Calculated properties

orthorhombic YNiGe [Pnma], neutral Va_Ge, 24-atom cell, from the pure elements by r2SCAN+rVV10 -> defect formation energy 3.13 eV
cubic ordered Mg₂Si₀.₂₅Ge₀.₇₅ [Pm3̄m], neutral Geᵢ, 24-atom cell, from the pure elements by SevenNet-l3i5 (machine-learned potential) -> defect formation energy 1.38 eV
trigonal ordered PtSe₁.₆Te₀.₄ [P3̄m1], neutral Se_Pt (site 2 of 3), 45-atom cell, from the pure elements by r2SCAN+D3(BJ) -> defect formation energy 1.86 eV
SrRhGe2Si [I4mm], neutral Rh interstitial, 25-atom cell, from the pure elements by MACE-MPA-0 (machine-learned potential) -> defect formation energy 0.48 eV